Calculated properties

Calculations on Sc3C2Cl [P-3m1] with WC yield a cell volume per atom of 15 Å3/atom. Calculations on Ge3Sn2SiN8 [Pm] (+3% uniaxial strain along [100], other dimensions held) with GGA-PBEsol yield a me* of 0.21 mₑ. Calculations on L21 Cu2CoSn with WC yield a net magnetization of 0.2 Bohr magnetons per atom. With PET-OMAD-S (machine-learned potential), we obtain for Cu2ZnHfS4 [I-4] a bulk modulus B0 of 83 GPa.